r2SCAN on r2SCAN+rVV10 geometries gives intact adsorbed BuSH on clean (1̄11) face of ZrO₂ in the monoclinic phase (θ = 0.75 nm⁻²) (remark: at best metastable, as a reacted form is lower) a vacuum level (VL) shift due to the adsorbate, referenced to the adsorbate-free surface of -0.30 eV.

r2SCAN on r2SCAN+rVV10 geometries predicts that intact adsorbed ZrCl4 on clean Ge(100)-p(2×2) surface with asymmetric dimers (θ = 0.78 nm⁻²) has a vacuum level (VL) shift due to the adsorbate, referenced to the adsorbate-free surface of 0.47 eV.

r2SCAN on r2SCAN+rVV10 geometries gives intact adsorbed CoCp(CO)2 on pristine MgO(100) (θ = 0.71 nm⁻²) a vacuum level (VL) shift due to the adsorbate, referenced to the adsorbate-free surface of -0.61 eV.

r2SCAN on r2SCAN+rVV10 geometries predicts that the adsorbed product of the step OH* + NH3 → NH2* + H2O on hydroxylated (0001) surface of wurtzite ZnO with 5.6 bridging OH groups per nm² (θ = 0.92 nm⁻²) (remark: the slab has an unscreened polarization field; the product may have lower forms) has a vacuum level (VL) shift due to the adsorbate, referenced to the adsorbate-free surface of 0.18 eV.

r2SCAN on r2SCAN+rVV10 geometries predicts that the adsorbed product of the step O-H* + O-Hf(NMe2)3* → (O)2Hf(NMe2)2* + HNMe2 (earlier: Hf(NMe2)4 binds at O-H and loses NMe2 as HNMe2) on HfO₂ (amorphous, 6.7 surface OH per nm²) (θ = 0.84 nm⁻²) (remark: one small patch, and a learned potential made the glass; the product may have lower forms) has a vacuum level (VL) shift due to the adsorbate, referenced to the adsorbate-free surface of 0.10 eV.

r2SCAN on r2SCAN+rVV10 geometries predicts that reacted NO (turned into CH3NO (with CH3 from the slab, on Si)) on amorphous SiO2 with 4.1 Si-CH3 per nm² (coverage 0.69 per nm²) (remark: one small patch, and a learned potential made the glass; other products may be lower) has a vacuum level (VL) shift due to the adsorbate, referenced to the adsorbate-free surface of -0.05 eV.

r2SCAN on r2SCAN+rVV10 geometries gives intact adsorbed AsH3 on clean β-Si₃N₄(0001) slab (θ = 0.67 nm⁻²) (remark: the surface is metastable, as it has a lower form; at best metastable, as a reacted form is lower) a vacuum level (VL) shift due to the adsorbate, referenced to the adsorbate-free surface of -0.66 eV.

r2SCAN on r2SCAN+rVV10 geometries predicts that intact adsorbed ZrCl4 on bare, unpassivated (101) surface of the anatase polymorph of TiO₂ (θ = 0.86 nm⁻²) has a vacuum level (VL) shift due to the adsorbate, referenced to the adsorbate-free surface of 0.88 eV.

r2SCAN on r2SCAN+rVV10 geometries gives reacted Si2Cl6 (split into Cl5Si2 (on As) and Cl (on Ga)) on pristine GaAs(110) (θ = 0.74 nm⁻²) (remark: other products may be lower) a vacuum level (VL) shift due to the adsorbate, referenced to the adsorbate-free surface of 0.06 eV.

r2SCAN on r2SCAN+rVV10 geometries predicts that intact adsorbed SiH2(NEt2)2 on bare Si(100), with buckled dimers (p(2×2)) (coverage 0.42 per nm²) (remark: partly dissociated, with a bond stretched by over 18%; at best metastable, as a reacted form is lower) has a vacuum level (VL) shift due to the adsorbate, referenced to the adsorbate-free surface of -0.80 eV.

r2SCAN on r2SCAN+rVV10 geometries predicts that intact adsorbed Zr(OMe)4 on hydroxylated α-Al2O3(0001), with 15.3 bridging OH per nm² (coverage 0.73 per nm²) has a vacuum level (VL) shift due to the adsorbate, referenced to the adsorbate-free surface of 0.59 eV.

r2SCAN on r2SCAN+rVV10 geometries predicts that the adsorbed product of the step O-InMe2* + O3 → O-InMe(CH2-OOOH)* (earlier: InMe3 binds at O-H and loses Me as CH4) on In₂O₃(111) (bixbyite, hydroxylated, bridging OH: 3.4 nm⁻²) (θ = 0.56 nm⁻²) (remark: the product may have lower forms) has a vacuum level (VL) shift due to the adsorbate, referenced to the adsorbate-free surface of 0.11 eV.

r2SCAN on r2SCAN+rVV10 geometries gives intact adsorbed aniline on Cl/Si₀.₅Ge₀.₅(100)-(2×1) with two Cl per dimer, one on each atom (θ = 0.82 nm⁻²) (remark: one random arrangement of the alloy) a vacuum level (VL) shift due to the adsorbate, referenced to the adsorbate-free surface of -0.92 eV.